Calculated properties

MgCu5In2 in P4/mmm | DFT (r2SCAN) | reflectance at 450 nm 59 % | reflectance at 550 nm 52 % | reflectance at 633 nm 41 % | reflectance at 650 nm 39 %